{"compound": "CaInB2O6", "space_group": "R-3", "system": "Ga substituting for In, 1 in 4", "method": "DFT-r2SCAN", "substitutional energy [eV]": -0.09}
{"compound": "Ga6P2AsSb3", "space_group": "P3m1", "system": "selenium on the antimony site (site 2 of 3), 1-in-9 replacement", "method": "DFT-r2SCAN", "remark": "doubtful", "substitutional energy [eV]": -0.33}
{"compound": "Au3TaSe4", "space_group": "P-43m", "system": "zirconium on the tantalum site, 1-in-4 replacement", "method": "DFT-PBEsol", "substitutional energy [eV]": -1.03}
{"compound": "rock-salt PbTe", "space_group": "Fm-3m", "system": "S substituting for Te, 1 in 16", "method": "optB88-vdW", "remark": "doubtful: it includes the strain energy of another functional's geometry", "substitutional energy [eV]": -0.28}
{"compound": "kesterite-type Cu2ZnGeTe4", "system": "gallium on the copper site (site 1 of 2), 1-in-10 replacement", "method": "DFT-r2SCAN", "substitutional energy [eV]": 0.61}
{"compound": "BaLaTi2O5", "space_group": "P4/mmm", "system": "hafnium on the barium site, 1-in-4 replacement", "method": "vdW-DF-cx", "remark": "doubtful: it includes the strain energy of another functional's geometry", "substitutional energy [eV]": 4.70}
{"compound": "Mg3GaAlN4", "space_group": "Cc", "system": "indium on the aluminum site, 1-in-4 replacement", "method": "DFT-r2SCAN", "substitutional energy [eV]": 3.82}
{"compound": "Zr4Ag", "space_group": "I4/mmm", "system": "cadmium on the silver site, 1-in-5 replacement", "method": "OFR2", "remark": "doubtful: it includes the strain energy of another functional's geometry", "substitutional energy [eV]": -0.02}
{"compound": "In4N2PAs", "space_group": "P-42m", "system": "sulfur on the phosphorus site, 1-in-4 replacement", "method": "DFT-r2SCAN", "substitutional energy [eV]": -1.16}
{"compound": "ScTiNi", "space_group": "P-62m", "system": "hafnium on the titanium site, 1-in-9 replacement", "method": "BEEF-vdW", "remark": "doubtful: it includes the strain energy of another functional's geometry", "substitutional energy [eV]": 0.09}
{"compound": "2H-NbS2", "system": "germanium on the niobium site, 1-in-8 replacement", "method": "DFT (LDA)", "remark": "doubtful: it includes the strain energy of another functional's geometry", "substitutional energy [eV]": 4.44}
{"compound": "Hf2Mn3Ga", "space_group": "P63/mmc", "system": "aluminum on the gallium site, 1-in-6 replacement", "method": "DFT-HSE06", "remark": "doubtful: it includes the strain energy of another functional's geometry", "substitutional energy [eV]": 0.09}